Computed values

In₂PaBr₆ (space group P2₁/c, No. 14); r2SCAN+rVV10; rms displacement at 298 K (In, a): 0.241 Å; rms displacement at 298 K (In, b): 0.240 Å; rms displacement at 298 K (In, c): 0.247 Å; rms displacement at 298 K (Pa, a): 0.167 Å; rms displacement at 298 K (Pa, b): 0.179 Å; rms displacement at 298 K (Pa, c): 0.160 Å
La₅InSe₈ (space group I-4, No. 82); r2SCAN+rVV10 and r2SCAN; elastic constant (C11): 115 GPa; elastic constant (C12): 31.7 GPa; elastic constant (C13): 35.9 GPa; elastic constant (C33): 125 GPa; elastic constant (C44): 27.3 GPa; elastic constant (C66): 19.9 GPa